HSE06 hybrid DFT predicts that the Sc-N pair (Sc_Hf–N_O) in monoclinic HfO2 [P2_1/c] (charge +1, spin 1/2, on the O site with 3 Hf at a mean 2.08 Å, about C1 symmetry, nucleus: Hf with 7 O at 2.07 to 2.26 Å, 3.1 Å from the atom with the most spin) (remark: the isotropic part lacks core polarization) has a smallest-magnitude principal value of the ¹⁷⁷Hf hyperfine tensor of 16.7 MHz, an intermediate-magnitude principal value of the ¹⁷⁷Hf hyperfine tensor of 16.8 MHz and a principal component of A(¹⁷⁷Hf) with the largest absolute value of 21.3 MHz.

HSE06 hybrid DFT predicts that Hf on Y's site next to Hf on Y's site in cubic Y2O3 [Ia-3] (charge -1, spin 1/2, on the Y site with 6 O at a mean 2.28 Å and the Y site with 6 O at a mean 2.28 Å, about C1 symmetry, nucleus: Hf with 6 O at 2.01 to 2.20 Å, part of the defect, 3.45 Å from the atom with the most spin) (remark: hardly checked against measurements for such a metal; the isotropic part lacks core polarization) has a smallest-magnitude principal value of the ¹⁷⁷Hf hyperfine tensor of 2.78 MHz, an intermediate-magnitude principal value of the ¹⁷⁷Hf hyperfine tensor of 2.90 MHz and a principal component of A(¹⁷⁷Hf) with the largest absolute value of 3.25 MHz.

HSE06 hybrid DFT gives the Ti-La pair (Ti_Hf–La_Hf) in HfSiO4 [I4_1/amd] (charge +1, spin 1, about C1 symmetry, nucleus: Hf with 8 O at 2.04 to 2.29 Å, 8.56 Å from the atom with the most spin) (remark: the isotropic part lacks core polarization) a smallest-magnitude principal value of the ¹⁷⁷Hf hyperfine tensor of -8.46 MHz, an intermediate-magnitude principal value of the ¹⁷⁷Hf hyperfine tensor of -8.95 MHz and a principal component of A(¹⁷⁷Hf) with the largest absolute value of -9.61 MHz.

HSE06 hybrid DFT predicts that the H-Ti pair (H_i–Ti_Hf) in ZrHfO4 [Pc] (polar orthorhombic phase, Hf and Zr in alternate (001) planes, charge -3, spin 1, about C1 symmetry, nucleus: Hf with 7 O at 2.04 to 2.28 Å, 3.53 Å from the atom with the most spin) (remark: hardly checked against measurements for such a metal; the isotropic part lacks core polarization) has a smallest-magnitude principal value of the ¹⁷⁷Hf hyperfine tensor of 2.15 MHz, an intermediate-magnitude principal value of the ¹⁷⁷Hf hyperfine tensor of 2.33 MHz and a principal component of A(¹⁷⁷Hf) with the largest absolute value of 2.64 MHz.